## antifluorite Mg2Ge (space group Fm-3m), Sb substituting for Ge, 1 in 8
DFT-PBE results
substitution energy E_sub: 0.09 eV

## Hf2TiCN2 (space group I4mm), Sn substituting for Ti, 1 in 5
DFT-PBEsol results
remark: doubtful
substitution energy E_sub: 5.65 eV